Relaxed structures from a DFT study of a free-standing 0.47 nm diameter [2-1-10] nanowire of Ta2N (P-3m1); 4 atoms per repeat

They can include metastable forms, forms that only their symmetry keeps from distorting, and reference structures, such as a clean host or a free molecule. Many lattices were held, and may come from another functional.

A wire (2 N and 2 Ta atoms), relaxed in PBEsol:
4
Lattice="3.0754 0 0 0 13.7 0 0 -6.85 11.8645" pbc="T F F"
Ta 1.502 2.941 4.961
N 2.992 2.097 5.779
N 1.673 4.753 6.085
Ta 0.087 3.91 6.903

A wire (2 N and 2 Ta atoms), relaxed in PBEsol:
4
Lattice="3.0754 0 0 0 13.7 0 0 -6.85 11.8645" pbc="T F F"
Ta 1.538 2.932 4.966
N 0 2.088 5.776
N 1.538 4.762 6.088
Ta 0 3.918 6.899

A wire (2 N and 2 Ta atoms), relaxed in r2SCAN:
4
Lattice="3.0754 0 0 0 13.7 0 0 -6.85 11.8645" pbc="T F F"
Ta 1.485 2.93 4.947
N 2.959 2.097 5.782
N 1.705 4.753 6.083
Ta 0.104 3.92 6.917
